Q: What does DFT-r2SCAN give for a (11-20) slab of Fe-Co-Ni compound FeCo2Ni2 (space group R3m) (film thickness 7.4 Å)?
A: The net magnetization is 1.66 μB/atom.

Task: estimate the DFT-r2SCAN result for a (100) slab of Ti-Ag-In compound TiAgIn (space group C2/m) (film thickness 7.1 Å).
Answer: net magnetization 0.50 μB/atom